Simulation summary

rev-vdW-DF2 on r2SCAN+rVV10 geometries run on amorphous SiBCN with 8% H (modelled as Si28B24N54C8H10), one Xe atom (remark: not checked against measurements; the glass is a bond-switching model; in some cells counted from a lower form of the glass) finished: solution energy at the most stable site (relative to the free gas, negative if bound, median of 5 cells) = -0.19 eV
rev-vdW-DF2 on r2SCAN+rVV10 geometries run on amorphous phase of SnO₂, one N2 molecule (remark: not checked against measurements; a learned potential made the glass; for the intact gas, which may also react with the glass) finished: solution energy at the most stable site (relative to the free gas, negative if bound, median of 5 cells) = 1.99 eV